First-principles data

[PBEsol on HSE06 geometries] monoclinic ZrO2 (#14), Nb substituting for Zr paired with Sr substituting for Zr (Nb_Zr–Sr_Zr), charge -2, spin 1/2, about C1 symmetry, nucleus: Nb with 7 O at 1.94 to 2.29 Å, part of the defect and with the most spin (remark: transition-metal guests' couplings missed their lab check; the orbital term is left out, and may be large): dipolar ⁹³Nb hyperfine coupling T (A∥ = A_iso + 2T) = -84.9 MHz
[DFT (r2SCAN)] cubic Ir (#225), suspended 0.81 nm diameter [111]-oriented nanowire, 24 atoms per repeat (remark: magnetic here, unlike the bulk, perhaps spuriously; functionals differ widely on its moments; another spin state competes): signed sum of atomic magnetic moments in the 24-atom cell = 0.02 Bohr magnetons
[ωB97M-V/SMD//B3LYP-D4] hydrolytic Si–N scission mediated by aqueous HF in a Si(NHSiH3)3-NH2 cluster representing silicon nitride, 3 further explicit waters, etchant at 1 mol/L, associative path (remark: this method missed its lab check; another of the molecules may react from a side branch more easily; ωB97M-V's Si-N barriers are far below those from measured etch rates): effective activation Gibbs energy at 25 °C (maximum rise above the lowest preceding minimum, reactants included) = 41.5 kJ/mol, base-10 logarithm of the per-bond Eyring rate in s⁻¹ at 25 °C and an etchant concentration of 1 mol L⁻¹ = 5.5
[r²SCAN+rVV10//rev-vdW-DF2] SiH2I2* → SiHI2* + H*, Co/Si-terminated CoSi(100), 3.2 Me-amd nm⁻² precoverage, 1.56 nm² cell, Me-amd: N,N'-dimethylacetamidinate (remark: the same calculation in rev-vdW-DF2 missed its lab check on clean surfaces' barriers; the layer has a lower arrangement that the search missed; the barrier may be too low, as DFT didn't follow the whole path; any barrier to entering the layer is left out; the slab's lower magnetic state isn't used): ETS relative to the gas-phase reactant = -0.32 eV
[optB88-vdW//rev-vdW-DF2] the reaction WOF4* → WF4* + O* on Si-terminated tetragonal WSi2(112) precovered with 4.8 CH3 per nm², 1.24 nm² cell (remark: the same calculation in rev-vdW-DF2 missed its lab check on clean surfaces' barriers; the surface itself rearranges; the layer rearranges into a higher form than its reference, and a lower one may exist; a lower path may have been missed; DFT didn't follow the whole path): forward barrier Ea,fwd, referenced to the adsorbed reactant = 1.34 eV, ETS relative to the gas-phase reactant = 0.84 eV
[r²SCAN+rVV10//rev-vdW-DF2] the reaction Ru(CH2CHCHCH2)(PhEt)* → Ru(CH2CHCHCH)(PhEt)* + H* on Ru(0001) precovered with 7.5 NH per nm², 1.59 nm² cell, PhEt: ethylbenzene (remark: the same calculation in rev-vdW-DF2 missed its lab check on clean surfaces' barriers; an adsorbate's ring lies on the surface, and has nearly left its metal; the layer has a lower arrangement that the search missed; the barrier may be far too high, as the path may not begin at the reactant's lowest pose): forward barrier Ea,fwd, referenced to the adsorbed reactant = 1.19 eV
[rev-vdW-DF2] reaction AlH3(N(CH3)3)* → AlH2(N(CH3)3)* + H* on Al/Rh-terminated RhAl(110) precovered with 11.9 F per nm², 1.01 nm² cell (remark: this method missed its lab check on clean surfaces' barriers; the layer has a lower arrangement that the search missed; the saddle has no imaginary mode on a rigid slab; the surface itself rearranges; counts from the reactant's rearranged layer; may include a further rebuilding of the surface; the saddle is mainly another motion than the bond's breaking; the clean surface's value is doubtful): change in transition-state energy from the clean surface, with both energies relative to the gas = -0.91 eV
[ωB97X-D3(BJ)] gas-phase oxidative addition Rh(MeCp) + PH3 → RhH(MeCp)(PH2): ΔS_rxn at 298 K and 1 bar = -162.9 J/(mol K), zero-point vibrational energy contribution to the heat of reaction = 9.2 kJ/mol
[TASK on r²SCAN+rVV10 geometries] ferroelectric Pca2_1 Hf0.5Zr0.5O2(001) film sandwiched between Ti-terminated TiN(111) electrodes under short-circuit conditions, 8 cation planes thick, ordered alloy, rock-salt TiN strained to fit the film, abrupt single-domain model, polarization counted from cubic fluorite, with Sc in place of all the outermost cations and 1/2 O removed for each outermost cation at its top interface, at the top electrode (remark: the same calculation in r2SCAN+rVV10 missed its lab check; electrons in the film probably pin an interface's barrier; includes any change in the interface's bonding): switching-induced shift of the electron injection barrier (P away from minus toward the electrode) = 1.76 eV
[PBEsol on HSE06 geometries] zircon (ZrSiO4), Y substituting for Zr (Y_Zr), charge 0, spin 1/2, about C1 symmetry, nucleus: Y with 8 O at 2.22 to 2.39 Å, part of the defect, 4.83 Å from the atom with the most spin (remark: the defect's images may have set the spin's place): spin density integrated over the atom's Voronoi cell = 0.002 electrons
[hybrid DFT (HSE06)] interstitial H near the interface of non-crystalline SiO2 on β-Ga2O3(-201), 5.9 Å into the amorphous SiO2 from interface 2, bonded to 1 O at charge +1, bonded to 1 Si at charge -1, Fermi level at the VBM of β-Ga2O3, against H2 molecules (remark: one site in one model; not checked against measurements): defect formation energy in charge state 0 = 2.31 eV
[DFT (r2SCAN)] amorphous In-Ga-O with In:Ga = 2:1, O atom (bonded to 3 Ga; 2.42 Å from the defect) at interstitial H (charge +1; as a hydroxyl; nearest metals Ga at 2.4 Å, In at 2.6 Å, Ga at 2.7 Å, In at 2.7 Å and Ga at 2.8 Å) (remark: such values missed their lab check; a learned potential made the glass): oxygen-17 quadrupolar coupling C_Q = 5.33 MHz, electric-field-gradient (EFG) asymmetry η = 0.64
[HSE06 ΔSCF on r²SCAN geometries] a-In–Ga–Zn–O with cation ratio In:Ga:Zn = 2:1:3, In atom (with a share of the trapped electrons; neighbours O at 2.08, 2.22, 2.26, 2.45 and 2.46 Å; nearest metal Zn at 2.58 Å; 4.91 Å from the defect) at interstitial H (charge -1; as a hydroxyl; nearest metals Zn at 2.4 Å, Ga at 2.4 Å, Zn at 2.4 Å, Zn at 2.7 Å and Ga at 3.1 Å) (remark: not checked against measurements; a learned potential made the glass; it may ionize in a larger cell; metals trap two of the electrons, and in HSE06 such forms are almost never as stable as charge +1; without the cell's charged background, about 0.2 eV higher per unit of positive charge): In 3d binding energy relative to the average for indium in the defect-free film = -1.22 eV
[ωB97X-D3(BJ)] gaseous AsH2(NiPr2)⁺, doublet, cation of: (diisopropylamino)arsine (remark: the ion is at best metastable): zero-point vibrational energy = 5.792 eV
[r²SCAN+rVV10] OH-terminated α-cristobalite SiO2(101) with 4.9 single Si-OH groups per nm², band of the antisymmetric N-C stretch of CH3 bonded to N (mixed with the rock of CH3 bonded to N; the higher in wavenumber of 2 such; 2 modes per cell) at the reacting site after the step O-Mo(NMe2)3* → O-MoH(NMe2)2* + MeN=CH2 (earlier: Mo(NMe2)4 binds at O-H and loses NMe2 as HNMe2), 1.6 nm² cell (remark: the product may have lower forms): d_avg of the bonds involved in the stretching mode = 1.456 Å, Cartesian interatomic force constant along the bond = 18.7 eV/Å², participation of the named motion in the band = 67 %
[r²SCAN molecular dynamics] bare W(100), one impact of a neutral 25 eV He atom, incident along the normal, on a line that passes 1.21 Å from W at the top and 1.58 Å from W at the top, slab at 0 K (remark: the slab is thin for this impact; one trajectory, not a mean): maximum depth d_max of He below the topmost host atom (negative above it) = 9.76 Å
[optB88-vdW//rev-vdW-DF2] the reaction 1/2 [Cu(Me-amd)]2(g) + 1/2 H2(g) → Cu(s) + HMe-amd(g), HMe-amd: N,N'-dimethylacetamidine, Me-amd: N,N'-dimethylacetamidinate (remark: this method missed its lab check, putting depositions too far uphill): electronic energy change of the reaction, ΔE = -0.63 eV, free energy change of the reaction at 200 °C, 1 bar of each gas = -0.69 eV, free energy change of the reaction at 300 °C, 1 bar of each gas = -0.72 eV, free energy change of the reaction at 400 °C, 1 bar of each gas = -0.75 eV
[DFT (r2SCAN)] an extra Ar atom in amorphous Ti35Al15N50, in one cell, at the highest saddle of the easiest endless path, with nearby atoms Ti 2.41, Ti 2.49, Ti 2.60, N 2.64, N 2.66, Ti 2.66, N 2.72, N 2.76, Ti 2.84 Å away, without zero-point energy (remark: not checked against measurements; an unconverged hop may be higher; for H in metallic glasses such barriers are mostly above the measured ones; a learned potential made the glass): activation energy for argon permeation per atom, relative to the gas = 7.24 eV
[LAK on r²SCAN geometries] amorphous In-Ga-O with In:Ga = 3:1, O atom (bonded to 4 In at 2.17 to 2.24 Å), defect-free, quenched sample 5 (remark: such values missed their lab check; a learned potential made the glass): oxygen-17 quadrupolar coupling C_Q = 1.95 MHz
[rev-vdW-DF2 with spin-orbit coupling] monolayer H-WTe2 on a monolayer of polar Ga2S3 isostructural with α-In2Se3, 1×1 on 1×1 cells, the polar layer strained to fit, the polar layer's dipole away from H-WTe2, which lies on its sixfold side (remark: not checked against measurements; rough, as the gap is nearly or fully closed): valence band offset (H-WTe2's edge minus the polar layer's) = 1.729 eV, valence band edge of H-WTe2 relative to the vacuum below the polar layer = -3.650 eV, conduction band offset (H-WTe2's edge minus the polar layer's) = 0.842 eV, conduction band edge of H-WTe2 relative to the vacuum below the polar layer = -2.806 eV
[PBEsol on HSE06 geometries] α-Al2O3 (#167), Pd substituting for Al (Pd_Al), charge -1, spin 1, about C3 symmetry, nucleus: Pd with 6 O at 2.07 to 2.18 Å, part of the defect and with the most spin: spin density integrated over the atom's Voronoi cell = 1.256 electrons
[r²SCAN+rVV10] Si(100)-(2×1), with one H on each dimer atom, band of the antisymmetric C-H stretch of CH3 bonded to C (12 modes per cell) at the reacting site after the step Si-H* + Mo(NtBu)2(NMe2)2 → Si-Mo(NtBu)2(NMe2)* + HNMe2, 1.2 nm² cell (remark: not checked against measurements; the product may have lower forms): infrared intensity per cell for polarization perpendicular to the surface = 37 km/mol
[ωB97M-V//ωB97X-D3(BJ)] gas-phase dissociation Fe(CO)3(py)⁺ → Fe(CO)3⁺ + pyridine, py: pyridine (remark: not checked against measurements; far from the other functionals; a ground state's spin is unsure): dissociation energy at 0 K = 2.12 eV
[DFT (r2SCAN)] Te-site-doped ZnTe (F-43m) with 5.6×10²⁰ I atoms per cm³ (3.12% of that sublattice), periodic array of neutral dopants, at the undoped r2SCAN+rVV10 lattice, no spin-orbit coupling (remark: not checked against measurements): Fermi energy referenced to the CBM (RBA, dopant-free host, same electron density) = 0.576 eV, rigid-band density of states at the Fermi level of the undoped host at the same electron concentration = 3.6e+21 per eV per cm³
[DFT (r2SCAN)] Nb2N (P-31m), Cl trapped at a vacancy of N, the lowest of the inequivalent N sites, Cl next to 6 Nb, including the vacancy's formation, Cl taken from HCl with release of H2, removed N referred to the pure element (remark: not checked against measurements): solution energy E_sol excluding zero-point energy = 6.04 eV, solution energy E_sol including zero-point energy = 6.06 eV
[HSE06 on r²SCAN geometries] amorphous Ga-Zn oxide (Ga:Zn = 5:1), Ga atom (bonded to 5 O; 3.70 Å from the defect) at an O vacancy (charge 0; the missing O was bonded to 2 Ga and 1 Zn; nearest metals Ga at 1.6 Å, Ga at 1.6 Å, Zn at 2.3 Å, Ga at 2.9 Å and Ga at 3.2 Å) (remark: such values missed their lab check; a learned potential made the glass): gallium-71 quadrupolar coupling C_Q = 8.8 MHz
[CCSD(T)//ωB97X-D3(BJ)] gas-phase formation of SiCl(CH3)(OCH3)2 and CH4 from SiCl(CH3)2(OCH3) and CH3OH by protonolysis: ΔrH(298 K) = -115.8 kJ/mol
[PBEsol ΔSCF on r²SCAN+rVV10 geometries] bare GaN(10-10), Al atom (bonded to 2 C and Cl, and to N of the surface) of intact adsorbed AlMe2Cl, coverage 1.01 per nm² (remark: not checked against measurements; at best metastable, as a reacted form is lower): Al 2p3/2 core-electron binding energy shift (ΔCEBE) relative to Al attached to 2 C and Cl in an isolated (CH3)2AlCl molecule = -2.55 eV
[DFT (r2SCAN)] InN (P63mc) with Se on 2.78% of the N sites (8.9×10²⁰ cm⁻³), periodic array of neutral dopants, at the undoped r2SCAN lattice, site symmetry 3m (remark: not checked against measurements): avg. NN bond length at the Se atom = 2.554 Å, shortest Se nearest-neighbor distance = 2.544 Å, d_max(Se–NN) = 2.584 Å, distance of Se from the ideal lattice position = 0.07 Å, mean nearest-neighbour distance at the substitution site in the pristine host = 2.163 Å
[hybrid DFT (HSE06)] monoclinic HfO2 (#14), Sc substituting for Hf (Sc_Hf), charge +1, spin 1, about C1 symmetry, nucleus: O with 3 Hf at 2.04 to 2.14 Å, 2.71 Å from the atom with the most spin (remark: a lower, rearranged state exists): atomic p spin population ρp (PAW sphere) = 0.034 electrons
[r²SCAN+rVV10] Ge dangling bond with three Ge back-bonds in the near-interface region of Ge(111) covered by GeO2, 1.0 Å into the Ge from interface 1, total charge 0, reaction: Ge• + H2 → Ge-H + H (remark: one path at one site in one model; the released atom ends up bonded, not free; may include a change elsewhere in the stack; not checked against measurements): relative energy of the transition state (zero: separated neutral dangling bond and H2 gas molecule) = 1.29 eV, energy of the final state with respect to the neutral dangling bond plus free H2 = 0.46 eV
[DFT (r2SCAN)] a-In–Ga–Zn–O with cation ratio In:Ga:Zn = 1:4:1, O atom (bonded to 1 In, 1 Ga and 1 Zn; 3.66 Å from the defect) at an O vacancy holding one H (charge +1; as H on metal; the missing O was bonded to 1 In, 1 Ga and 1 Zn; nearest metals Ga at 1.9 Å, In at 2.1 Å, Zn at 2.2 Å, Ga at 3.5 Å and Zn at 3.6 Å) (remark: such values missed their lab check; a learned potential made the glass): oxygen-17 quadrupolar coupling C_Q = 4.65 MHz, electric-field-gradient (EFG) asymmetry η = 0.50